{"compound": "Cr6MnCoSn4", "space_group": "I4mm", "method": "N12", "remark": "doubtful", "average volume per atom [Å^3/atom]": 13.9}
{"compound": "orthorhombic B1 C1 Ga1 Rh2 Y1", "space_group": "Fmm2", "method": "PET-MAD-S 1.6 (machine-learned potential)", "remark": "doubtful: the cell and its end members may not have kept one structure", "mixing energy relative to YRh₂B₂C and YRh₂Ga₂C in the I4/mmm structure [meV per atom]": 0.084}
{"compound": "HfTiNbN3", "space_group": "I4mm", "method": "SevenNet-0 (machine-learned potential)", "elastic stiffness c44 [GPa]": 77.67, "ν (Hill average)": 0.347, "polycrystalline longitudinal sound velocity [km/s]": 6.963, "polycrystalline shear wave velocity [km/s]": 3.368, "Debye temperature from elastic wave velocities [K]": 507.4}
{"compound": "tetragonal Al1 Ni2 Ta1", "space_group": "P4/mmm", "method": "DFT-HSE06", "remark": "without LO-TO splitting", "highest optical phonon frequency at Γ [1/cm]": 312}
{"compound": "tetragonal Ir2 V1 W1", "space_group": "P4/mmm", "method": "optB88-vdW", "average volume per atom [Å^3/atom]": 14.5}
{"compound": "Y2Rh3Si", "space_group": "R-3m", "method": "DFT-PBEsol", "D(E) averaged from about 0.2 eV below to about 0.2 eV above EF [states/eV per atom]": 0.510, "modulus of rigidity (Hill average) [GPa]": 61.90, "Young's modulus E in the Hill approximation [GPa]": 164.4, "elastic stiffness c11 [GPa]": 274.6, "elastic stiffness c12 [GPa]": 85.08, "elastic stiffness c13 [GPa]": 106.9}
{"compound": "orthorhombic Al1 As1 Ga6 Sb6", "space_group": "Imm2", "system": "-0.5% strain applied along the [100] axis", "method": "DFT-PBEsol", "calculated direct gap Eg,dir [eV]": 0.160}
{"compound": "orthorhombic Ag1 Ba1 Ga1 Zn2", "space_group": "Imm2", "system": "at 2 GPa", "method": "DFT-HSE06", "lowest optical-branch frequency at the BZ center (negative for an imaginary mode) [1/cm]": 38.98}